First-principles data

Compound	Space group	Functional	E<sub>form</sub> [eV per atom]
Zr<sub>3</sub>Zn<sub>17</sub>	Im-3	DFT (r2SCAN)	-0.20